Computed values

Task: estimate the r²SCAN result for Ga4Al2PSb5 (space group P3m1, trigonal).
Answer: E_form -0.3 eV per atom

Task: estimate the HSE06 result for ScFeSb (space group P63mc) (spins ferromagnetic).
Answer: calculated band gap E_g 0.0 eV